DFT-r2SCAN predicts that Y2MgSe3 (I4/mmm, no. 139) has a mean Bader effective charge QB of Y of 1.66 e, a mean Bader effective charge QB of Mg of 1.68 e and a mean Bader effective charge QB of Se of -1.67 e.
DFT-r2SCAN predicts that Pd3Sb (I4/mmm, no. 139) has a mean Bader effective charge QB of Pd of -0.21 e and a mean Bader effective charge QB of Sb of 0.62 e.
DFT-r2SCAN gives PdAuZn5 (P4/mmm) a mean Bader effective charge QB of Pd of -0.80 e, a mean Bader effective charge QB of Au of -0.88 e and a mean Bader effective charge QB of Zn of 0.34 e.
r2SCAN+rVV10 gives Cs2PdBrCl5 (I4mm, no. 107) a mean Bader effective charge QB of Cs of 0.87 e, a mean Bader effective charge QB of Pd of 0.99 e, a mean Bader effective charge QB of Br of -0.35 e and a mean Bader effective charge QB of Cl of -0.47 e.
DFT-r2SCAN gives BaNi2P2 (I4/mmm) a mean Bader effective charge QB of Ba of 1.31 e, a mean Bader effective charge QB of Ni of 0.12 e and a mean Bader effective charge QB of P of -0.78 e.
r2SCAN+rVV10 predicts that K2Y2NpSe6 (C2/m, no. 12) has a mean Bader effective charge QB of K of 0.82 e, a mean Bader effective charge QB of Y of 1.97 e, a mean Bader effective charge QB of Np of 1.92 e and a mean Bader effective charge QB of Se of -1.25 e.
DFT-r2SCAN predicts that Mg16GaAl12 (Cm) has a mean Bader effective charge QB of Mg of 1.39 e, a mean Bader effective charge QB of Ga of -1.68 e and a mean Bader effective charge QB of Al of -1.71 e.
r2SCAN+U gives Na2FeRuO6 (P21/c, no. 14) a mean Bader effective charge QB of Na of 0.89 e, a mean Bader effective charge QB of Fe of 1.95 e, a mean Bader effective charge QB of Ru of 2.39 e and a mean Bader effective charge QB of O of -1.02 e.
DFT-r2SCAN gives Sc5ZrIn3 (P63/mcm) a mean Bader effective charge QB of Sc of 1.27 e, a mean Bader effective charge QB of Zr of 0.37 e and a mean Bader effective charge QB of In of -2.24 e.
DFT-r2SCAN gives CaPd2PtB (P4/mmm, no. 123) a mean Bader effective charge QB of Ca of 1.42 e, a mean Bader effective charge QB of Pd of -0.35 e, a mean Bader effective charge QB of Pt of -0.80 e and a mean Bader effective charge QB of B of 0.08 e.
r2SCAN+rVV10 gives Hf2ZrSe6 (C2/m, no. 12) a mean Bader effective charge QB of Hf of 2.09 e, a mean Bader effective charge QB of Zr of 2.04 e and a mean Bader effective charge QB of Se of -1.04 e.
DFT-r2SCAN predicts that Sr2HfTiO6 (Fm-3m, no. 225) has a mean Bader effective charge QB of Sr of 1.64 e, a mean Bader effective charge QB of Hf of 2.66 e, a mean Bader effective charge QB of Ti of 2.37 e and a mean Bader effective charge QB of O of -1.38 e.